Calculated properties

* Au$_2$Sb in P6$_3$/mmc, No. 194, (0001) surface, 4.3 Å film: DFT (r2SCAN) electron work function 4.71 eV
* Ag$_2$Au$_4$Pd$_5$ in P$\bar{1}$, No. 2, (100) surface, 4.8 Å film: hybrid DFT (HSE06) electron work function 5.12 eV
* MgAuZn2 in I4/mmm, (100) surface, 6.0 Å film: vdW-DF2 electron work function 3.81 eV
* VZr$_4$N$_4$ in I4/m, No. 87, (101) surface, 7.6 Å film: rev-vdW-DF2 electron work function 3.44 eV
* Zr3TaC2N2 in R-3m, (11-20) surface, 6.4 Å film: r2SCAN+SOC electron work function 3.25 eV
* Al$_3$GaW$_3$Ge$_2$ in C2, No. 5, (001) surface, 13.3 Å film: DFT (r2SCAN) electron work function 4.39 eV
* Ga$_4$Ir$_2$Sc$_3$ in C2/m, No. 12, (100) surface, 8.5 Å film: hybrid DFT (HSE06) electron work function 4.18 eV
* AgSbSe$_3$ in C2/m, No. 12, (100) surface, 13.6 Å film: DFT (r2SCAN) electron work function 5.40 eV
* AlNiPt$_2$Co$_2$, (010) film, about 7 Å thick (on the ordered crystal's own axes), with Fe for the outermost Al: DFT (r2SCAN) electron work function 4.76 eV
* Zr4TiZn5 in P4/mmm, (110) surface, 6.9 Å film: DFT (r2SCAN) electron work function 4.14 eV
* PdCoP in P4/nmm, No. 129, (100) surface, 7.1 Å film: DFT (PBEsol) electron work function 4.91 eV
* Ti$_4$N$_3$ in I4/mmm, No. 139, (100) surface, 10.4 Å film: N12 electron work function 2.84 eV
* Rh2In2Sn in P4/mbm, (101) surface, 11.4 Å film: optPBE-vdW electron work function 4.59 eV
* W$_4$TaTi$_3$ in Cmm2, No. 35, (100) surface, 7.9 Å film: DFT (r2SCAN) electron work function 3.82 eV
* ZnTa$_2$Ti$_2$ in Fmmm, No. 69, (100) surface, 5.2 Å film: DFT (r2SCAN) electron work function 3.73 eV
* W$_8$Nb, (100) film, about 10 Å thick, with Ta for the outermost W: hybrid DFT (HSE06) electron work function 4.26 eV